Simulation summary

SnZnSeTe (#123) was studied in GGA-PBEsol (remark: doubtful: it includes the strain energy of another functional's geometry), where its formation energy per atom equals -0.26 eV atom⁻¹.
Mg3Cu5 (C222) (+2% uniaxial strain along [001], other dimensions held) was studied in PET-MAD-S 1.6 (machine-learned potential), where its strain energy equals 2.655 meV per atom and its uniaxial normal stress (compression negative) equals 2.985 GPa.
Li2NbAsO6 (R3) was studied in SevenNet-l3i5 (machine-learned potential), where its Voigt–Reuss–Hill shear modulus equals 33.83 GPa, its E_VRH equals 88.91 GPa, its second-order elastic constant C11 equals 206.3 GPa, its second-order elastic constant C12 equals 97.53 GPa, its second-order elastic constant C13 equals 20.77 GPa and its second-order elastic constant C33 equals 102.9 GPa.
zinc telluride (#63) (lattice parameters set to MnTe values) was studied in WC (remark: doubtful), where its mean density of states in a window of roughly ±0.4 eV centred on E_F equals 0.241 states/eV per atom.